{"formula": "intermetallic Mo3Al", "sg": "Pm-3n, No. 223", "case": "0.2 at.% excess Mo", "xc": "RPBE + transition-state theory with r2SCAN vibrations", "remark": "the same calculation in r2SCAN missed its lab check on diffusion in compounds; a lower path may exist", "Arrhenius activation energy of the mass-transport diffusion coefficient of complete formula units (not a tracer coefficient) at 300 °C [eV]": 5.55, "log10 D of whole formula units (D in cm²/s, net transport, not tracer) at 100 °C": -75.1, "log10 D of whole formula units (D in cm²/s, net transport, not tracer) at 300 °C": -49.3, "log10 D of whole formula units (D in cm²/s, net transport, not tracer) at 400 °C": -42.0}
{"formula": "a rearranged form of amorphous InGaZnO4 with OH", "case": "1.16 nm² cell", "xc": "HSE06//r2SCAN+rVV10", "remark": "one patch of a glass that a learned potential made", "VBM of the upper half of the slab vs. vacuum [eV]": -7.24, "CBM of the slab's upper half vs. vacuum [eV]": -3.91}
{"formula": "adsorbate-free Cu (111) facet", "case": "surface Cu atom (bonded to 9 Cu, and to O of the adsorbate; 0.1 Å above the adsorbate-free surface's top heavy atom) beside intact adsorbed HCOOH, coverage 1.14 per nm²", "xc": "RPBE ΔSCF on r2SCAN+rVV10 geometries", "Cu 2p3/2 binding energy (referenced to the Fermi level, calibrated to one measured line) [eV]": 932.46, "binding energy offset of the copper 2p3/2 photoemission peak from the substrate's own peak [eV]": -0.35}
{"formula": "the gas-phase abstraction NbH3Cp2 + OH → NbH2Cp2 + H2O", "xc": "ωB97X-D3(BJ)", "length of the reacting Nb–H bond in the first reactant [Å]": 1.74, "Mayer bond index for the Nb-H bond that reacts in the first reactant": 0.85, "Hirshfeld stockholder charge of the first reactant's niobium atom [e]": 0.41}
{"formula": "gas-phase reaction Ti(tBu)(OMe)3 → TiH(OMe)3 + Me2C=CH2", "xc": "ωB97M(2)//PBE0-D3(BJ)", "remark": "not checked against measurements", "Δ‡H at 298 K (one step) [kJ mol⁻¹]": 155.0}
{"formula": "ruthenium (3-1-20)", "sg": "P63/mmc, No. 194", "case": "unreconstructed, terrace ending in a close pair of planes, vicinal to (10-10), second lowest-energy edge termination in PBEsol, whose least coordinated atom is Ru with 5 neighbours", "xc": "LDA on rescaled PBEsol geometries", "remark": "not checked against measurements", "surface energy σ [J/m2]": 4.05}
{"formula": "bare Ge(100) in the p(2×2) buckled-dimer reconstruction", "case": "O atom (bonded to C, and to Ge of the surface) of intact adsorbed acetic acid, coverage 0.78 per nm²", "xc": "r2SCAN ΔSCF on r2SCAN+rVV10 geometries", "remark": "not checked against measurements; less sure, as electrons probably drifted into a level that the hole pulls down", "chemical shift ΔEb of the oxygen 1s binding energy relative to oxygen bonded to carbon in AcOH vapour [eV]": -0.07, "final-state term of ΔBE(O 1s) vs. gas-phase AcOH (reference O bonded to C) [eV]": -2.54}
{"formula": "rutile germanium dioxide", "case": "Al-vacancy pair (Al(Ge)–V(O)), charge -1, atom: Al with 5 O at 1.78 to 1.86 Å, part of the defect", "xc": "r2SCAN ΔSCF", "remark": "such values missed their lab check, which had only other elements", "Al 2p core-level shift with respect to Al_Ge in the -1 charge state [eV]": 0.24, "Al 2p initial-state CLS vs. Al_Ge (q = -1) [eV]": 0.31, "final-state relaxation contribution to the Al 2p BE shift (reference: Al on the Ge sublattice at charge -1) [eV]": -0.07}
{"formula": "decomposition of chemisorbed or physisorbed Ti(NH3)F4 to surface-bound Ti(NH3)F3 and F on N/Ti-terminated TiN(100)", "xc": "rev-vdW-DF2", "remark": "this method puts whole depositions too far uphill", "ΔE of reaction with adsorbates at infinite separation [eV]": 1.08}
{"formula": "Si0.5Ge0.5(100)-(2×1) with the dangling bond of each dimer atom saturated by one Cl", "case": "reaction GeH4 → GeH3* + H*, 1.22 nm² cell, gas at 10 Pa", "xc": "transition-state theory on optB88-vdW//r2SCAN+rVV10", "remark": "r2SCAN+rVV10 missed its lab check on sticking probabilities; one random arrangement of the alloy; the product can fall back, so it assumes a further step that takes 1 s; with estimated vibrations", "log10 of the site-normalized net reaction rate in s⁻¹ at 150 °C, with competing channels neglected": -16.3, "log10 of the site-normalized net reaction rate in s⁻¹ at 250 °C, with competing channels neglected": -15.1, "log10 of the site-normalized net reaction rate in s⁻¹ at 350 °C, with competing channels neglected": -14.6, "log10 of the site-normalized net reaction rate in s⁻¹ at 450 °C, with competing channels neglected": -14.3}
{"formula": "transition state for conversion of BBr3 and HCOOH into BBr2OCHO and HBr by homogeneous vapor-phase protonolysis", "case": "singlet path", "xc": "ωB97X-D3(BJ)", "length of the forming H–Br bond [Å]": 1.54, "MBO of the forming H–Br bond": 0.73}
{"formula": "gaseous Al2(C2H6NO)2(Et)4 in the saturated vapor over solid Al2(C2H6NO)2(Et)4 (C2H6NO has SMILES NCC[O-])", "case": "molecular crystal, space group P21/c, 2 formula units per primitive cell", "xc": "PBE0-D4//rev-vdW-DF2", "remark": "the same calculation in rev-vdW-DF2 missed its lab check on differences between like compounds; melting and decomposition are ignored; this method overstates metal-organics' vapor pressures, on average over tenfold", "mol. frac. at temp. where VP is 1 Torr": 1}